Calculated properties

Calculations on Mn2Pd4MgBi (C2/m) with DFT-PBEsol yield a net magnetization of 1.09 μB/atom.

With MACE-MPA-0 (machine-learned potential), we obtain for Ge substituting for C (next to 3 Si and 1 Ti) in NbTi2SiC4 (P3m1) (1 in 16) an energy of substitution of 0.57 eV.